## CuSn(NH3)2(OH)6 (space group P-1, #2)
r²SCAN+rVV10 results
dNN(H–O): 0.98 Å
dNN(N–H): 1.02 Å
dNN(Cu–O): 1.98 Å
dNN(Sn–O): 2.05 Å

## FeNi14Sb (space group P4/mmm, #123)
DFT-r2SCAN results
Bader partial charge averaged over Fe sites: 0.54 e
Bader partial charge averaged over Ni sites: -0.06 e
Bader partial charge averaged over Sb sites: 0.36 e

## Cs5FeO4 (space group P21/c, #14)
r²SCAN+U+rVV10 results
hole effective density of states (Nv) at 300 K: 7.5e+20 cm⁻³
energy offset ΔE to the next same-spin valence band: 0.00 eV
absolute energy difference between the majority- and minority-spin VBMs: 0.05 eV

## Sr4GaBi4 (space group P42/nmc, #137)
r²SCAN+rVV10 results
optical dielectric constant (real part, 633 nm): 11
imaginary part of the dielectric function at 633 nm: 6.7

## Rh6IrPt5 (space group Immm, #71)
DFT-r2SCAN results
dNN(Rh–Pt): 2.70 Å
dNN(Rh–Ir): 2.71 Å
closest Pt–Pt contact distance: 2.73 Å

## NaLi2Mn(CO3)(PO4) (space group P-1, #2)
r²SCAN+U results
dNN(C–O): 1.27 Å
dNN(P–O): 1.52 Å
dNN(Li–O): 1.91 Å
dNN(Mn–O): 2.08 Å
dNN(Na–O): 2.29 Å

## Mg2Pd2CuZn5 (space group P4/mbm, #127)
DFT-r2SCAN results
electron occupation of the 4d subshell per palladium atom: 9.6
mean energy of the filled palladium 4d states measured from the Fermi level: -3.72 eV
electron occupation of the 3d subshell per copper atom: 9.8
mean energy of the filled copper 3d states measured from the Fermi level: -3.26 eV
electron occupation of the 3d subshell per zinc atom: 10
mean energy of the filled zinc 3d states measured from the Fermi level: -7.69 eV

## CoAsP (space group P21/c, #14)
r²SCAN + spin-orbit coupling results
magnitude of the valence-band spin splitting: 0.00 meV
VB spin-splitting coefficient α: 0.00 eV Å
SOC-induced conduction-band spin splitting: 0.00 meV
CB spin-splitting coefficient α: 0.00 eV Å

## AgZn14Al (space group Amm2, #38)
DFT-r2SCAN results
partial DOS of Ag 4d states at EF per eV and Ag atom: 0.038
partial DOS of Zn 3d states at EF per eV and Zn atom: 0.005
partial DOS of Al 3p states at EF per eV and Al atom: 0.32

## ScPt2Si3 (space group C2/m)
DFT-r2SCAN results
ε2 at 3 eV excluding the intraband (Drude) term: 17
ε2 at 5 eV excluding the intraband (Drude) term: 11

## elpasolite Cs2KScCl6 (space group Fm-3m)
r²SCAN+rVV10 results
centre of gravity of the occupied Cl 3p states with respect to the top of the valence band: -1.05 eV

## RuIrGa2 (space group P4/mmm, #123)
DFT-r2SCAN results
mean atomic volume: 14 Å³ per atom

## CsAg7S4 (space group P4/n)
r²SCAN shifted to the HSE06 gap results
calculated energy difference ΔE (absorption onset minus band gap): 0.08 eV
photon energy at which the direct absorption coefficient reaches 10 μm⁻¹: 2.54 eV
absorption coefficient at 589 nm from direct transitions: 4.6 per μm
ideal solar cell efficiency for a 0.5 μm thick absorber with direct absorption only: 28.4 %

## BaZrSe3 (space group Pnma, #62)
r²SCAN+rVV10 results
energy offset between the first and second valence bands: 0.02 eV

## Ni3InTe2 (space group I4/mmm, #139)
DFT-r2SCAN results
ε2 at 3 eV excluding the intraband (Drude) term: 10
ε2 at 5 eV excluding the intraband (Drude) term: 6.3

## Ca2MnPt7P3 (space group I-4m2)
DFT-r2SCAN results
unsigned quadrupole coupling constant (QCC) of Mn: 1.99 MHz
highest ν_NQR(Mn): 0.598 MHz

## Li3MnU2Se6 (space group C2/m, #12)
DFT-r2SCAN results
mean energy of the filled selenium 4p states measured from the Fermi level: -3.34 eV

## La2Pt2Te (space group I4/mmm, #139)
r²SCAN+rVV10 results
electron occupation of the 5s subshell per tellurium atom: 1.7
mean energy of the filled tellurium 5s states measured from the Fermi level: -11.81 eV
electron occupation of the 5p subshell per tellurium atom: 4.5
mean energy of the filled tellurium 5p states measured from the Fermi level: -3.42 eV

## Y2Rh2Sb (space group Immm)
DFT-r2SCAN results
unsigned quadrupole coupling constant (QCC) of Sb: 118 MHz
highest ν_NQR(Sb): 35.4 MHz

## Sc2V2C3 (space group C2/m)
DFT-r2SCAN results
electron occupation of the 3d subshell per scandium atom: 1.8
electron occupation of the 3d subshell per vanadium atom: 3.8
mean energy of the filled vanadium 3d states measured from the Fermi level: -2.55 eV
electron occupation of the 2p subshell per carbon atom: 3.4
mean energy of the filled carbon 2p states measured from the Fermi level: -3.17 eV

## CuInZrTe3 (space group Pnma)
r²SCAN+rVV10 results
density of electronic states at εF: 0.025 per eV per atom

## Y2ScPtGa3Ge2 (space group Amm2)
DFT-r2SCAN results
principal component of the electric field gradient at the germanium site: -11.9 ×10²¹ V/m²
asymmetry parameter of the electric field gradient at Ge: 0.06
unsigned quadrupole coupling constant (QCC) of Ge: 56.2 MHz
highest ν_NQR(Ge): 9.37 MHz

## ordered Hg0.5Cd0.5S (space group R-3m, #166)
r²SCAN+rVV10 shifted to the HSE06 gap results
long-wavelength refractive index: 2.45
high-frequency dielectric constant: 6.03
index of refraction at 589 nm: 2.66
Δn (long-wavelength limit): 0.676
Δn(589 nm): 0.798
photon energy at which the direct absorption coefficient reaches 1 μm⁻¹: 2.47 eV

## HfPtGa6 (space group R-3m)
DFT-r2SCAN results
Bader partial charge averaged over Hf sites: 1.41 e
Bader partial charge averaged over Pt sites: -1.43 e
Bader partial charge averaged over Ga sites: 0.00 e

## Na3FeH7 (space group P42/mnm)
r²SCAN + spin-orbit coupling results
magnitude of the valence-band spin splitting: 0.00 meV
VB spin-splitting coefficient α: 0.00 eV Å
SOC-induced conduction-band spin splitting: 0.00 meV
CB spin-splitting coefficient α: 0.00 eV Å

## H5BNCl (space group Cmc21, #36)
r²SCAN + spin-orbit coupling results
band gap Eg including spin-orbit coupling (r2SCAN): 6.32 eV

## Nb5VRu2 (space group I4/mmm, #139)
DFT-r2SCAN results
width of the hyperbolic frequency range: 0.00 eV
average interband contribution to Im(ε) in the 800–2500 nm range: 55

## HfPdAl (space group P-62c, #190)
DFT-r2SCAN results
electron occupation of the 5d subshell per hafnium atom: 2.9
mean energy of the filled hafnium 5d states measured from the Fermi level: -2.52 eV
electron occupation of the 4d subshell per palladium atom: 9.2
mean energy of the filled palladium 4d states measured from the Fermi level: -4.25 eV
electron occupation of the 3p subshell per aluminum atom: 2.4
mean energy of the filled aluminum 3p states measured from the Fermi level: -2.99 eV

## Sc2Rh5B2P (space group P4/mbm)
DFT-r2SCAN results
mean atomic volume: 13 Å³ per atom

## Sc4RhZn2Al (space group R-3m, #166)
DFT-r2SCAN results
ε2 at 3 eV excluding the intraband (Drude) term: 12
ε2 at 5 eV excluding the intraband (Drude) term: 8.1

## Hf5Ru6Sn (space group Immm)
DFT-r2SCAN results
λ_dip (reflectance): 460 nm
reflectivity at the bottom of the spectral dip: 46 %

## La2WC3 (space group Cmce, #64)
DFT-r2SCAN results
Bader partial charge averaged over La sites: 1.74 e
Bader partial charge averaged over W sites: 1.63 e
Bader partial charge averaged over C sites: -1.70 e